Calculated properties

rutile SnO₂, complex of a substitutional Zn impurity at the Sn site and a substitutional N impurity at the O site, charge +3, C1 symmetry, local vibrational mode: the highest of 3
functional: PBEsol at r²SCAN's lattice
remark: its lab check passed, but had no case like this
harmonic wavenumber: 1235 1/cm

monoclinic Ga₂O₃, complex of a substitutional Si impurity at the Ga site and a substitutional Mg impurity at the Ga site, charge 0, at a 6-fold site of Ga and a 4-fold site of Ga, C1 symmetry, local vibrational mode: the highest of 4, mainly a stretch of O-Si
functional: PBEsol at r²SCAN's lattice
remark: its lab check passed, but had no case like this
harmonic wavenumber: 909 1/cm

diamond (C), complex of interstitial C and As at a substitutional site, charge +2, C1 but nearly Cs symmetry, local vibrational mode: the 2nd highest of 3 found about its light atoms
functional: HSE06 at r²SCAN's lattice
harmonic wavenumber: 1661 1/cm

amorphous Al₂O₃ slab bearing 7.2 OH per square nanometer of surface, band of the Al-O stretch of O bonded to two Al and Hf (one mode per cell) at the reacting site after the step O-H* + HfCl4 → O-HfCl3* + HCl, A_cell = 1.1 nm²
functional: rev-vdW-DF2
remark: such values missed their lab check in r2SCAN+rVV10; one small patch, and a learned potential made the glass; other bonds also changed, which the equation doesn't show; the product may have lower forms
harmonic wavenumber: 662 1/cm

MgO(111) covered with bridging OH at 13.1 per square nanometre, band of the bend of OH bonded to three Mg (mixed with the bend of OH bonded to Hf and three Mg; the 4th highest in wavenumber of 4 such; 6 modes per cell) at the reacting site after the step O-H* + Hf(NMe2)4 → O-Hf(NMe2)3* + HNMe2, A_cell = 0.9 nm²
functional: PBEsol
remark: such values missed their lab check in r2SCAN+rVV10; the product may have lower forms; less sure, as it couples to atoms that were held
intensity-weighted average harmonic wavenumber: 594 1/cm

zinc blende Si₀.₅Ge₀.₅, complex of O at an interstitial site and a substitutional P impurity at the Ge site, an ordered alloy, charge +1, Cs symmetry, local vibrational mode: the highest of 7, mainly a stretch of Si-O
functional: RPBE at r²SCAN's lattice
harmonic vibrational frequency (64-site supercell, single k-point): 978 1/cm

clean Si(001)-2×1, band of the umbrella of CH3 bonded to Ge (one mode per cell) at the reacting site after the step GeH3CH3(g) → GeH2CH3* + H* (at the two atoms of one dimer (bare Si and bare Si)), 2.4 nm² cell
functional: r²SCAN+rVV10
remark: the product may have lower forms
harmonic wavenumber: 1246 1/cm
harmonic frequency ω of the deuterated analog (D for H): 967 1/cm

bare GaAs(110), band of the antisymmetric N-C stretch of CH3 bonded to N (one mode per cell) at the reacting site after the step SiMe3(NMe2) → SiMe3* + NMe2*, 1.4 nm² cell
functional: PBEsol
remark: the product may have lower forms
harmonic wavenumber: 1201 1/cm

amorphous SiO2 with 4.1 OH per nm², band of the bend of OH bonded to Si (mixed with the twist of CH2 bonded to C and N; the highest in wavenumber of 3 such; one mode per cell) at the reacting site after the step O-H* + SiMe3(NC4H8) → O-SiMe2(NC4H8)* + CH4, 1.5 nm² cell
functional: rev-vdW-DF2
remark: such values missed their lab check in r2SCAN+rVV10; one small patch, and a learned potential made the glass; the product may have lower forms
harmonic wavenumber: 1273 1/cm

InP, complex of a substitutional Si impurity at the In site and a substitutional Mg impurity at the In site, charge 0, Cs symmetry, local vibrational mode: the 5th highest of 12 found about its light atoms
functional: r²SCAN
remark: further local modes may be missing; may lie within the host's longitudinal optical band
harmonic wavenumber: 357 1/cm
ω_harm (²⁶Mg substituted for ²⁴Mg at the defect Mg): 353 1/cm

AlN(101̄0) fully covered with Al–OH and N–H groups (one adsorbate per top-layer Al or N), band of the bend of OH bonded to Al (mixed with the Al-O stretch of OH bonded to Al; one mode per cell) at the reacting site after the step O-H* + SiMe3(NMe2) → O-SiMe3* + HNMe2, A_cell = 0.9 nm²
functional: PBEsol
remark: the product may have lower forms
harmonic wavenumber: 721 1/cm

pristine Mo(110) slab, band of the bend of CH bonded to two C and Co (the 6th highest in wavenumber of 6 such; 5 modes per cell) at the reacting site after the step CoCp(CO)2 → Co(C5H5)(CO)* + CO*, A_cell = 1.1 nm²
functional: r²SCAN+rVV10
remark: such values missed their lab check in r2SCAN+rVV10; the product may have lower forms
intensity-weighted average harmonic wavenumber: 829 1/cm
harmonic frequency ω of the deuterated analog (D for H): 686 1/cm

pristine Ir(111) slab, band of the C-H stretch of CH3 bonded to N (the higher in wavenumber of 2 such; 4 modes per cell) at the reacting site after the step Hf(NMe2)4 → Hf(NMe2)3* + NMe2*, A_cell = 1.0 nm²
functional: rev-vdW-DF2
remark: such values missed their lab check in r2SCAN+rVV10; the product may have lower forms
intensity-weighted average harmonic wavenumber: 2908 1/cm

HfZrO4 (Pc), N on O's site next to Si on Hf's site, polar orthorhombic phase, Hf and Zr in alternate (001) planes, charge -1, at a 4-fold site of O, C1 symmetry, local vibrational mode: the 2nd highest of 3
functional: HSE06 at r²SCAN's lattice
remark: its lab check passed, but had no case like this
harmonic wavenumber: 906 1/cm

pristine W(110) slab, band of the skeletal bend at N bonded to two C and two W (mixed with the skeletal bend at W bonded to N and 10 W; the 3rd highest in wavenumber of 3 such; one mode per cell) at the reacting site after the step SiMe3(NMe2) → SiMe3* + NMe2*, A_cell = 1.1 nm²
functional: rev-vdW-DF2
remark: such values missed their lab check in r2SCAN+rVV10; the product may have lower forms
harmonic wavenumber: 310 1/cm

4H-SiC (P6₃mc, hexagonal), complex of interstitial C and a substitutional As impurity at the Si site, 4H polytype, charge 0, Cs symmetry, local vibrational mode: the 2nd highest of 2, mostly of atoms other than the defect's C, in a phonon gap
functional: PBEsol at r²SCAN's lattice
remark: its lab check passed, but had no case like this
harmonic wavenumber: 706 1/cm